Simulation summary

With r2SCAN, we obtain for rhombohedral V3Cr3Au2 (R-3, #148) (2/2 superlattice) a density of states within about 0.4 eV of the Fermi level of 1.202 states/eV per atom. Calculations on CdTiAlGa (Pmm2) (2 + 2 superlattice) with r2SCAN yield a density of states within about 0.4 eV of the Fermi level of 0.352 states/eV per atom, a Poisson's ratio (Hill average) of 0.248, a longitudinal speed of sound in a polycrystal of 5.447 km/s, a transverse speed of sound in a polycrystal of 3.155 km/s and an elastic Debye temperature of 407.9 K. Calculations on orthorhombic NbRuIrCu (Pmmm, #47) with r2SCAN yield a density of states within about 0.4 eV of the Fermi level of 0.739 states/eV per atom. With PBEsol, we obtain for Ir4In3Pb3 (P2/c) (2 + 2 superlattice) a density of states within about 0.4 eV of the Fermi level of 0.453 states/eV per atom, a shear modulus (Hill average) of 35.74 GPa, a Young's modulus (Hill average) of 98.36 GPa, a Poisson's ratio (Hill average) of 0.376, a longitudinal speed of sound in a polycrystal of 3.570 km/s and a transverse speed of sound in a polycrystal of 1.592 km/s. Calculations on Ni2TeSe3S3 (P31m) (1 + 1 superlattice) with TASK yield a density of states within about 0.4 eV of the Fermi level of 0.509 states/eV per atom. Calculations on Mo4IrRhCo2 (P4/mmm) (1 + 1 superlattice) with HSE06 yield a density of states within about 0.4 eV of the Fermi level of 0.413 states/eV per atom. With r2SCAN, we obtain for tetragonal Mn2CoRhZn4 (P4/mmm, #123) (2/2 superlattice) a density of states within about 0.4 eV of the Fermi level of 0.414 states/eV per atom, a spin polarisation near the Fermi level of -39.10 %, a largest spin moment on one atom of 4.014 μB and an orbital moment of the most magnetic element of 0.003 μB. Calculations on CaAuZn (Pnma) with r²SCAN+SOC yield a density of states within about 0.4 eV of the Fermi level of 0.494 states/eV per atom. Calculations on tetragonal ordered Ta0.5Nb0.5RuCoAl (P-4m2, #115) (1/1 superlattice) with HSE06 yield a density of states within about 0.4 eV of the Fermi level of 0.246 states/eV per atom, a spin polarisation near the Fermi level of 99.07 % and a largest spin moment on one atom of 1.489 μB. With PBEsol, we obtain for tetragonal ordered Hf0.5Ti0.5Pd3 (P4/mmm, #123) (1/1 superlattice) a density of states within about 0.4 eV of the Fermi level of 0.704 states/eV per atom, a shear modulus (Hill average) of 98.72 GPa, a Young's modulus (Hill average) of 255.3 GPa, a Poisson's ratio (Hill average) of 0.293, a longitudinal speed of sound in a polycrystal of 5.306 km/s and a transverse speed of sound in a polycrystal of 2.869 km/s. With PBEsol, we obtain for tetragonal SmMnGa (P4/nmm, #129) a density of states within about 0.4 eV of the Fermi level of 3.125 states/eV per atom, a spin polarisation near the Fermi level of 70.58 % and a largest spin moment on one atom of 5.497 μB. Calculations on tetragonal FeRuNi2Au4 (P4mm, #99) (1/1 superlattice) with v2-sregTM yield a density of states within about 0.4 eV of the Fermi level of 0.895 states/eV per atom, a spin polarisation near the Fermi level of -25.27 % and a largest spin moment on one atom of 2.876 μB.